Simulation summary

orthorhombic K2PdSe2 [Immm]
functional: r²SCAN+rVV10
volume: 26.5 Å³ per atom

monoclinic RbIClF [Cm]
functional: r²SCAN+rVV10
volume: 31.5 Å³ per atom

rhombohedral MgZn12 [R-3]
functional: r2SCAN
volume: 14.7 Å³ per atom

rhombohedral Li2BiSe2Br [R3m]
functional: r2SCAN
volume: 25.5 Å³ per atom